Simulation summary

Formula & Space group & System & Theory & Valence band maximum below the vacuum level [eV] \\
\hline
orthorhombic LaScO3 & Pnma & (100) surface, 11.5 Å film & PBE & 5.44 \\